r2SCAN run on magnesium zinc oxide (Mg3ZnO4) (space group Cm, monoclinic) finished: E_f = -2.56 eV per atom
r2SCAN run on Pd7Zn intermetallic (space group Fm-3m, cubic) finished: E_f = -0.17 eV per atom
r2SCAN+rVV10 run on orthorhombic barium silicide (space group Pnma, orthorhombic) finished: E_f = -0.47 eV per atom; vs experiment: formation enthalpy = -36.6 kcal/mol, or -0.529 eV/atom (298 K)
r2SCAN+rVV10 run on C5H11PN2F4 (space group P-1, triclinic) finished: E_f = -0.70 eV per atom
HSE06 run on palladium zirconium fluoride (PdZrF6) (space group Fm-3m, cubic) finished: E_f = -2.98 eV per atom
r2SCAN run on LaNi3Rh2 intermetallic (space group Cmmm, orthorhombic) finished: E_f = -0.33 eV per atom
r2SCAN+rVV10 run on magnesium vanadium oxide (MgV8O20) (space group Pm, monoclinic) finished: E_f = -2.56 eV per atom
r2SCAN run on Sr2P2Se6 (space group P21/c) finished: E_f = -1.14 eV per atom
HSE06 run on Mg4MnTe4Se (space group I-4, tetragonal) finished: E_f = -1.05 eV per atom
r2SCAN run on Cu3SbTe4 (space group I-42m, tetragonal) finished: E_f = -0.10 eV per atom
r2SCAN run on erbium platinum silicide (ErPtSi) (space group Pnma, orthorhombic) finished: E_f = -1.31 eV per atom
r2SCAN run on Nb2CS MAX phase finished: E_f = -0.94 eV per atom
r2SCAN run on La4AuIn12 intermetallic (space group Im-3m, cubic) finished: E_f = -0.59 eV per atom
r2SCAN run on magnesium zirconium oxide (MgZr2O5) (space group C2/c, monoclinic) finished: E_f = -3.46 eV per atom
r2SCAN run on barium copper oxide (Ba2Cu3O5) (space group Cmmm, orthorhombic) finished: E_f = -1.62 eV per atom
r2SCAN run on lithium iron germanide (LiFe6Ge5) (space group R-3m, rhombohedral) finished: E_f = -0.10 eV per atom
r2SCAN run on Sr4Ac intermetallic (space group R-3m, rhombohedral) finished: E_f = 0.02 eV per atom
rev-vdW-DF2 run on Sn2Te5 (space group C2/m) finished: E_f = -0.09 eV per atom
r2SCAN+U run on orthorhombic chromium(III) molybdate (space group Pbcn, orthorhombic) finished: E_f = -2.06 eV per atom
r2SCAN run on ScCoSi (space group Pnma) finished: E_f = -0.79 eV per atom
revTPSS run on MnFe2Co3 intermetallic (space group P4/mmm, tetragonal) finished: E_f = -0.10 eV per atom
r2SCAN run on Ti8C5 (space group R-3m) finished: E_f = -0.85 eV per atom
r2SCAN run on BaGdCuO2(BO3) (space group P4bm, tetragonal) finished: E_f = -2.72 eV per atom
r2SCAN run on Ti4Sn (space group Imma) finished: E_f = -0.23 eV per atom
r2SCAN run on lanthanum rhodium platinum boride (LaRhPt3B) (space group P6/mmm, hexagonal) finished: E_f = -0.75 eV per atom
r2SCAN run on KGeH2 (space group P1, triclinic) finished: E_f = -0.19 eV per atom
r2SCAN run on Mn2ZnC (space group P63/mmc) finished: E_f = -0.08 eV per atom
r2SCAN+U run on double perovskite La2NiIrO6 finished: E_f = -2.49 eV per atom
r2SCAN run on bcc elemental chromium, without spin polarization finished: E_f = 0.26 eV per atom
r2SCAN run on lithium lanthanum copper oxide (LiLa4CuO8) (space group Cmmm, orthorhombic) finished: E_f = -3.04 eV per atom
r2SCAN+rVV10 run on CsGe3As3 (space group Pnma, orthorhombic) finished: E_f = -0.28 eV per atom
HSE06 run on CdO (space group Fm-3m) finished: E_f = -1.03 eV per atom; vs experiment: formation enthalpy = -258.2 kJ/mol (monteponite)